Calculated properties

| Formula | System | Functional | Remark | Nuclear quadrupole coupling constant C_Q of ⁶⁷Zn [MHz] |
|---|---|---|---|---|
| InGaZnO4 in a low-density amorphous state at 5.24 g/cm³ | Zn atom (bonded to 4 O; 3.91 Å from the defect) at an O vacancy (charge 0; the missing O was bonded to 2 In and 1 Ga; nearest metals In at 1.7 Å, In at 1.8 Å, Ga at 2.2 Å, Ga at 2.9 Å and In at 3.4 Å) | LAK on r2SCAN geometries | such values missed their lab check; a learned potential made the glass | 28.7 |